crystal, space group, method, bulk modulus [GPa]
Bi4Te3Se3, R3m, r2SCAN+D4, 29
Ga3LaCaS7, "Cmm2, #35", r2SCAN+rVV10, 55
BiSc5Sb4, "C2/m, #12", r2SCAN meta-GGA, 69
CaGeSe2, "Pm, #6", r2SCAN+rVV10, 43
Nb2Mg3O8, "Cmce, #64", r2SCAN meta-GGA, 110
Al3FeSi2, "I4cm, #108", r2SCAN meta-GGA, 127
HgCa3O4, "Pmmn, #59", r2SCAN meta-GGA, 95
Sc2SnTe4, C2/m, r2SCAN+rVV10, 36